DFT results

| compound | space group | theory | remark | E$_{form}$ [eV per atom] | measured |
|---|---|---|---|---|---|
| NiSe | Fm-3m | DFT (LDA) | - | -0.12 | NiSe (phase not stated): formation enthalpy -14.7 kcal/mol (precipitated) |
| orthorhombic Hf1 Se4 Ti1 | Pmn2$_{1}$, no. 31 | GAM | doubtful: it includes the strain energy of another functional's geometry | -0.58 | - |
| orthorhombic Al3 Bi2 Ga3 P4 | Pmm2, no. 25 | AM05 | doubtful: it includes the strain energy of another functional's geometry | -0.21 | - |
| MgBeSe2 | Cm | DFT (LDA) | doubtful: it includes the strain energy of another functional's geometry | -0.97 | - |
| cubic Be4 O1 Se3 | P$\bar{4}$3m, no. 215 | r²SCAN+D4 | - | -1.19 | - |
| Sc4PS4 | I4/m | hybrid DFT (HSE06) | - | -1.99 | - |
| cubic V3 W5 | Im$\bar{3}$m, no. 229 | r²SCAN+rVV10 | - | -0.09 | - |
| YbWO4 | Cmmm | DFT (r2SCAN) | - | -2.70 | - |